Computed values

formula; system; functional; remark; log10 of the rate of crossing the barrier in s⁻¹ (from the gas at 1 Torr, per free site, 100 °C); log10 of the rate of crossing the barrier in s⁻¹ (from the gas at 1 Torr, per free site, 200 °C); log10 of the rate of crossing the barrier in s⁻¹ (from the gas at 1 Torr, per free site, 300 °C); log10 of the rate of crossing the barrier in s⁻¹ (from the gas at 1 Torr, per free site, 400 °C); log10 of the rate constant of crossing the barrier in s⁻¹ (from the adsorbed state, 100 °C); log10 of the rate constant of crossing the barrier in s⁻¹ (from the adsorbed state, 200 °C)
α-cristobalite SiO2(101) at a hydroxyl coverage of 4.9 nm⁻² (one OH per silanol Si); "reaction O-SiH2(NHtBu)* + N2O → O-SiH(NHtBu)(OH)* + N2 (oxidant's insertion; following O-H* + SiH2(NHtBu)2 → O-SiH2(NHtBu)* + tBuNH2; the grafted Si is bonded to one O of the surface), cell area 1.63 nm²"; transition-state theory on r2SCAN+rVV10; "not checked against measurements; a lower path may exist"; -20.2; -15.2; -11.9; -9.6; -13.9; -8.1